Calculated properties

| formula | space group | theory | result |
|---|---|---|---|
| ordered In0.75Ga0.25Te | I-42m | HSE06 | calculated E_gap 0.1 eV |
| Sc12MoC7 | R-3 | r2SCAN | ωp 1.63 eV; rms Fermi velocity ⟨v_F²⟩^(1/2) 1.83 ×10⁵ m/s; interconnect figure of merit ρλ 37.0 ×10⁻¹⁶ Ω m²; minimum plasma frequency 1.62 eV; largest principal value of ωp 1.64 eV; product of resistivity and electron mean free path along the most favourable axis 36.8 ×10⁻¹⁶ Ω m² |
| TlHgAlF6 | Imma | r2SCAN | hole effective mass along the b axis 2.5 mₑ; hole mass along the a-axis 7.0 mₑ; hole mass parallel to the c-axis 9.3 mₑ |
| Mg4ScNb3N8 | R-3m | r2SCAN | second-order elastic constant C11 471 GPa; second-order elastic constant C12 109 GPa; second-order elastic constant C13 86.3 GPa; second-order elastic constant C33 411 GPa; second-order elastic constant C44 122 GPa; second-order elastic constant C14 11.5 GPa |
| FeB2O4 | P-1 | r2SCAN+U | antiferromagnetic ordering temperature 34 K; magnetic ordering temperature in the mean-field approximation 92 K; Curie–Weiss temperature -64 K; energy span of the magnon dispersion 13 meV; maximum magnon velocity 3.4 km s⁻¹; min. magnon speed 1.3 km s⁻¹ |
| Cu2AuCl6 | C2/c | r2SCAN+U+rVV10 | ⟨q_Bader⟩(Cu) 0.84 e; ⟨q_Bader⟩(Au) 0.85 e; ⟨q_Bader⟩(Cl) -0.42 e |
| NdMnPO | P4/nmm | r2SCAN | electron effective mass m* 4.00 mₑ |
| Mg2HfZr9 | P4/mmm | r2SCAN | volume per atom 23 Å3/atom |
| K3CuGe4 | Pmmn | r2SCAN | ΔEf -0.2 eV per atom |
| Ca2MgCr2O8·2H2O | P-1 | r2SCAN+U | convex hull distance ΔE_hull 47 meV atom⁻¹; D_calc 3.14 g/cm^3 |
| CeCl3F | C2/m | r2SCAN+rVV10 | ⟨V_Bader⟩(Ce) 16.5 Å3; ⟨V_Bader⟩(Cl) 27.6 Å3; ⟨V_Bader⟩(F) 15.5 Å3 |
| Ce2VO2Se2 | C2/m | HSE06 | calculated smallest direct band-gap energy Eg,dir 2.13 eV |
| BaCaAgF7 | P2_1/c | HSE06 | calculated E_gap 2.8 eV |
| Y6Ge2As3Te | C2/m | r2SCAN+rVV10 | optical dielectric constant (real part, 633 nm) 4.6; imaginary part of the dielectric function at 633 nm 8.9 |
| Ag6SeS2 | C2/m | r2SCAN | hydrostatic pressure coefficient of the energy gap -76.9 meV/GPa; calculated derivative of the band gap with respect to ln V 1.75 eV; calculated rate of change of the minimum vertical gap with the natural logarithm of volume 1.51 eV; bulk modulus 22.8 GPa |
| Ca2MnGaSe5 | Cmc2_1 | r2SCAN | ωp 1.34 eV; rms Fermi velocity ⟨v_F²⟩^(1/2) 2.82 ×10⁵ m/s; interconnect figure of merit ρλ 86.3 ×10⁻¹⁶ Ω m²; minimum plasma frequency 1.28 eV; largest principal value of ωp 1.38 eV; product of resistivity and electron mean free path along the most favourable axis 70.4 ×10⁻¹⁶ Ω m² |
| Y10Si3Sb3 | P-62m | r2SCAN | magnetic moment per atom 0.0 μB/atom |
| NaAgZnF4 | Imma | HSE06 | calculated E_gap 3.8 eV |
| MgCo2(PO4)2 | P2_1/c | r2SCAN+U | second-order elastic constant C44 44.4 GPa; second-order elastic constant C55 34.4 GPa; second-order elastic constant C66 35.0 GPa; second-order elastic constant C15 -3.3 GPa; second-order elastic constant C25 4.9 GPa; second-order elastic constant C35 -14.2 GPa |
| La2AgAu | Pmc21 | r2SCAN | La 5d partial density of states at the Fermi level per eV per La atom 0.85; La 4f partial density of states at the Fermi level per eV per La atom 0.10; Ag 4d partial density of states at the Fermi level per eV per Ag atom 0.035; Au 5d partial density of states at the Fermi level per eV per Au atom 0.046 |
| HfRu4Zn2Ge | P4/mmm | r2SCAN | d ln M/d ln V 3.98; bulk modulus 211 GPa |
| Y3AgAl3Si2 | P-62m | r2SCAN | bulk modulus 90 GPa |
| HfZr2Ni4Sb4 | I-42m | r2SCAN | B/G 1.71; P-wave velocity VP 5.09 km s⁻¹; shear sound velocity 2.92 km s⁻¹; average sound velocity 3.24 km s⁻¹; ΘD 355 K; minimum lattice thermal conductivity κ_min 0.82 W/(m K) |
| K2TlGaO4 | I-4 | r2SCAN | energy separation ΔE to the next valence band 0.35 eV |